Calculated properties

Task: estimate the r2SCAN+D3(BJ) result for tetragonal Ga2Al2B3As7 in I-4m2.
Answer: E_f -0.2 eV per atom

Q: What does DFT (r2SCAN) give for triclinic Nb5Pt intermetallic in P-1?
A: The elastic Debye temperature θD is 314.5 K.

Q: What does DFT (r2SCAN) give for a (11-20) slab of rhombohedral AuCu5Sn6 intermetallic in R-3 (7.2 Å film)?
A: The E_vac − EF is 4.3 eV.

Task: estimate the DFT (LDA) result for a (100) slab of orthorhombic YCoSn intermetallic in Pnma (14.4 Å film).
Answer: E_vac − EF 4.5 eV

Q: What does DFT (r2SCAN) give for a (100)-oriented monoclinic ordered Pt2Ge0.2Si0.8 surface in C2/m (10.2 Å film)?
A: The density of electronic states g(E) within roughly 0.2 eV on either side of the Fermi level is 0.333 states/eV per atom.

Task: estimate the r2SCAN+SOC result for neutral V_{Zn} in cubic HfRh2Zn intermetallic in Fm-3m (32-atom cell).
Answer: density of electronic states g(E) within roughly 0.4 eV on either side of the Fermi level 0.229 states/eV per atom

Task: estimate the DFT (PBEsol) result for the (11-20) surface of Ni7Cu2 in P-31m (4.3 Å film).
Answer: surface energy 2.5 J/m2

Task: estimate the rev-vdW-DF2 result for a nanosheet of tetragonal niobium selenide (Nb2Se) in P4/nmm (3 layers).
Answer: E_vac − EF 4.2 eV

Task: estimate the HISS+SOC result for monoclinic ordered Hf0.25Ti2.75N4 in Pm.
Answer: theoretical band gap 1.5 eV

Task: estimate the DFT (r2SCAN) result for cubic Mo3Ru intermetallic in Pm-3n.
Answer: unit-cell parameter a 4.956 Å

Q: What does DFT (PBEsol) give for a (010)-oriented monoclinic FrAsH surface in C2/m (11.5 Å film)?
A: The electron affinity (EA) is 1.9 eV.

Q: What does SevenNet-l3i5 (machine-learned potential) give for trigonal lithium praseodymium antimonide (Li3PrSb2) in P-3m1?
A: The E_f is -0.8 eV per atom.

Q: What does hybrid DFT (HSE06) give for tetragonal AlAsS4 in I-4?
A: The theoretical band gap is 2.9 eV.

Q: What does r2SCAN+SOC give for a (101) slab of tetragonal Sr2Cu intermetallic in I4/mcm (5.1 Å film)?
A: The E_vac − EF is 2.4 eV.

Q: What does PET-OMAD-S (machine-learned potential) give for W_{Ti} (14-fold site) in orthorhombic Ti3NbMn4 intermetallic in Pmmm (1 in 12)?
A: The energy of substitution is -0.1 eV.

Task: estimate the r2SCAN+SOC result for a (100) slab of orthorhombic calcium hafnium sulfide (CaHfS3) in Pnma (3.5 Å film) (remark: doubtful: it includes the strain energy of another functional's geometry).
Answer: surface energy 1.0 J/m2